Calculated properties

crystal	space group	system	theory	remark	result
Li1 O4 Pr1 Ti1	P4/nmm	-	HSE06 hybrid DFT	4f levels left out	calculated smallest direct gap 4.16 eV
B2 Ba2 Mg1 O6	R-3m	-	r2SCAN meta-GGA	-	calculated energy band gap 5.60 eV
Au2 Hg1 O2	P41212	-	r²SCAN+D4	-	ΔE_f -0.17 eV/atom
LiCoSbO4	P31m	-	r²SCAN+U	-	average volume per atom 12.2 Å³ per atom
NaMn7O12	Im-3	-	r²SCAN+U	-	ΔE_f -1.98 eV/atom
Hf2 In5	P4/mbm	-	r2SCAN meta-GGA	-	net magnetic moment μ 0.00 μB per atom
O6 Re1 Sr2 Ti1	I4/m	-	r2SCAN meta-GGA	-	average volume per atom 12.2 Å³ per atom
Ag3 O4 V1	C2/c	-	r2SCAN meta-GGA	-	crystallographic density D_x 6.20 g/cm^3; E_hull (compound itself excluded from the hull) 39 meV/atom; atomisation energy per atom 4.31 eV/atom
As1 H1 Mg1 O4	P21/c	-	HSE06 hybrid DFT	-	calculated smallest direct gap 4.56 eV
K3 P1	Fm-3m	-	r²SCAN+rVV10	-	average volume per atom 30.0 Å³ per atom
Cr2 Ir1 Si2 V3	Pmm2	no spin	r2SCAN meta-GGA	-	crystallographic density D_x 8.49 g/cm^3; atomisation energy per atom 5.13 eV/atom; DOS at E_F 0.584 per eV per atom
Cr1 Mn1 Se3 Tl1	Cmcm	-	r2SCAN meta-GGA	-	crystallographic density D_x 6.45 g/cm^3; E_hull (compound itself excluded from the hull) 55 meV/atom; atomisation energy per atom 3.47 eV/atom; DOS at E_F 0.24 per eV per atom